First-principles data

Ga2Ge2O7 [P21/c] was studied in r2SCAN, where its electron density of states mass equals 0.32 m_e, its effective density of conduction states at 300 K equals 4.4e+18 per cm³, its distance to the next conduction band equals 2.16 eV, its hole mass equals 3.3 m_e, its hole density of states mass equals 9.6 m_e and its effective density of valence states at 300 K equals 7.5e+20 per cm³. potassium enneahydridorhenate [P-62m] was studied in r2SCAN, where its mean Bader basin volume (K) equals 21.8 Å³, its mean Bader basin volume (Re) equals 13.4 Å³ and its mean Bader basin volume (H) equals 9.6 Å³. Within r2SCAN, Sc2MnFeSi2C [Cm] is found to have a magnetic moment of 0.00 μB per atom. MgAl5S8 [F-43m] was studied in r2SCAN, where its plasma frequency equals 3.11 eV, its rms Fermi velocity equals 6.34 ×10⁵ m/s and its resistivity times mean free path equals 32.8 ×10⁻¹⁶ Ω m². TiNi6Ga [P4/mmm] was studied in r2SCAN, where its formation energy equals -0.38 eV per atom. Mn3NiRh4 [Pmmm] was studied in r2SCAN, where its plasma frequency equals 4.54 eV, its rms Fermi velocity equals 3.47 ×10⁵ m/s, its resistivity times mean free path equals 9.05 ×10⁻¹⁶ Ω m², its lowest plasma frequency equals 4.09 eV, its highest plasma frequency equals 4.96 eV and its resistivity times mean free path along best axis equals 7.88 ×10⁻¹⁶ Ω m². Rb2Na3InI6 [C2/m] was studied in r2SCAN+rVV10, where its quadrupole coupling size (In) equals 22.5 MHz and its highest NQR line (In) equals 3.75 MHz. Within HSE06, Co5Mn3O16 [Cm] is found to have a sizes of the largest moments within atomic spheres (Mn) of 2.59 μB and a sizes of the largest moments within atomic spheres (Co) of 1.04 μB. C10H21NO7 [P21] was studied in r2SCAN+rVV10, where its electron mass (along c) equals 2.4 m_e and its electron mass (along b) equals 27 m_e. Within r2SCAN, Hf3Co2Ni3 [P-62m] is found to have a nearest neighbours (Ni–Ni) of 2.48 Å, a nearest neighbours (Co–Ni) of 2.51 Å and a nearest neighbours (Hf–Co) of 2.58 Å. LaPd6As4 [P-6m2] was studied in r2SCAN, where its width of hyperbolic range equals 0.00 eV and its mean interband ε2 from 800 to 2500 nm equals 40. Hf2SnSb3 [P-4m2] was studied in r2SCAN (remark: metallic, and in good metals electrons carry most of the heat), where its electronic thermal conductivity by Wiedemann Franz at 300 K equals 20 W/(m K), its bulk over shear modulus equals 2.07, its longitudinal sound speed equals 3.97 km/s, its transverse sound speed equals 2.15 km/s, its mean sound speed equals 2.40 km/s, its Debye temperature equals 249 K and its minimum lattice thermal conductivity equals 0.56 W/(m K).